According to ωB97M-V/C-PCM//B3LYP-D4, the aqueous cleavage of the Si-N bond of Si(NH2)3-NHSiH3 (a cluster model of silicon nitride) by HF2⁻ (3 further explicit waters, etchant at 1 mol/L, associative path) (remark: this method missed its lab check; probably overstates the barrier, as another protonated group would leave first; ωB97M-V's Si-N barriers are far below those from measured etch rates) has an effective activation Gibbs energy at 25 °C (maximum rise above the lowest preceding minimum, reactants included) of 67.2 kJ mol⁻¹ and a base-10 logarithm of the per-bond Eyring rate in s⁻¹ at 25 °C and an etchant concentration of 1 mol L⁻¹ of 1.0.

According to ωB97M-V/SMD//B3LYP-D4, aqueous Si–N bond cleavage by H3PO4 at a Si(NH2)-NH corner site of the Si4(NH)6 cage model of silicon nitride (other corners H-terminated) (3 additional explicit water molecules, 1 M etchant, direct pathway without adduct formation) (remark: this method missed its lab check; ωB97M-V's Si-N barriers are far below those from measured etch rates) has an effective activation Gibbs energy at 25 °C (maximum rise above the lowest preceding minimum, reactants included) of 17.0 kJ mol⁻¹ and a base-10 logarithm of the per-bond Eyring rate in s⁻¹ at 25 °C and an etchant concentration of 1 mol L⁻¹ of 9.8.